Simulation summary

W2S3Te (space group P3m1) (+1% uniaxial strain along [1-100]) was studied in rev-vdW-DF2, where its volume equals 19.7 A^3/atom. Within vdW-DF-cx, FeCoPtNi (space group Pmmm) is found to have a volume of 12.0 A^3/atom.